Computed values

* MnP-type NiSi(100), Si termination, smooth bare surface, cut with its top layer 0.87 Å above the next (Ni) layer, primitive surface cell: r²SCAN change in the topmost interlayer distance, relative to its unrelaxed value -7.8 %
* C54 TiSi2(100) with a flat, clean surface, primitive surface cell, with a the shortest axis and c the longest: r²SCAN change in the topmost interlayer distance, relative to its unrelaxed value -16.2 %